Calculated properties

Formula; Symmetry; System; Theory; Remark; Result
CaAl2S2Se2; Cccm; neutral selenium vacancy defect (VSe), 56-atom cell, from the pure elements; rev-vdW-DF2; doubtful: it includes the strain energy of another functional's geometry; formation energy 3.26 eV
CaMg4Ag2; P4_2/mnm; -; DFT-r2SCAN; -; volume 22.7 Å³/atom
orthorhombic AgCNS; -; tellurium substitutional on sulfur (TeS), 1 in 8; optB88-vdW; doubtful: it includes the strain energy of another functional's geometry; substitution energy 1.37 eV
TaNb3Ru6; Amm2; -; DFT-PBEsol; -; "density of states within about 0.4 eV of the Fermi level 0.740 states/eV per atom; energy of mixing from Ta2Ru3 and Nb2Ru3 in the I4/mmm structure -0.126 meV/atom"
Ba5Au2O8; I4/mmm; cobalt substitutional on gold (CoAu), 1 in 4; DFT-HSE06; doubtful; calculated widest gap near the Fermi level 2.571 eV
Ca2Zn2SiGe (11-20) surface; P-6m2; 8.4 Å film; DFT-PBEsol; -; electron affinity 3.45 eV
Cd7ZnSeTe7; Cm; sulfur substitutional on tellurium (STe) (site 3 of 7), 1 in 21; DFT-r2SCAN; -; substitution energy -0.41 eV
NiAl5 (11-20) surface; P-3m1; 7.0 Å film; DFT-PBEsol; -; surface energy 1.31 J/m2